According to GGA-PBEsol, CsK4CuO2Se (P4/mmm) (+0.75% strain applied along the [001] axis) (remark: doubtful) has an average ε_∞ of 3.473 and a direction-averaged n(0) of 1.864.
According to PBEsol+D3(BJ), NaLiAgBi (F-43m) (lattice parameters set to NaLiAgSb values) has a computed E_g of 0.00 eV.
According to MACE-MPA-0+D3(BJ) (machine-learned potential), HfZr2S2Se4 (P3m1) (under 1.5 GPa) has a mean atomic volume of 22.6 Å³ per atom.
At the r2SCAN+D3(BJ) level, Sc2PbS4 (R-3m) shows an E_form of -0.93 eV/atom.